1. α-cristobalite SiO2(101) with 4.9 single silanols per nm², band of the C-C stretch of CH bonded to two C and Hf (mixed with the bend of CH bonded to two C and Hf; the highest in wavenumber of 3 such; 2 modes per cell) at the reacting site after the step O-H* + Hf(MeCp)2Me(OMe) → O-Hf(MeCp)2(OMe)* + CH4, 1.6 nm² cell: PBEsol (remark: the product may have lower forms) ⟨d⟩ of the stretching bonds 1.419 Å
2. H-covered Si(001)-2×1, band of the Ge-H stretch of GeH bonded to Ge and two Si (2 modes per cell) at the reacting site before the step BH3(g) + H* → BH2* + H2(g) (at a surface Ge atom next to Ge), 2.4 nm² cell: PBEsol ⟨d⟩ of the stretching bonds 1.546 Å